Calculated properties

Task: estimate the r²SCAN result for Li2U3O7(PO4)2 (space group I41/amd).
Answer: root-mean-square displacement of lithium along the c axis at 298 K 0.134 Å, rms displacement of Li perpendicular to c at 298 K 0.156 Å, root-mean-square displacement of uranium along the c axis at 298 K 0.079 Å, rms displacement of U perpendicular to c at 298 K 0.082 Å, root-mean-square displacement of phosphorus along the c axis at 298 K 0.079 Å and rms displacement of P perpendicular to c at 298 K 0.082 Å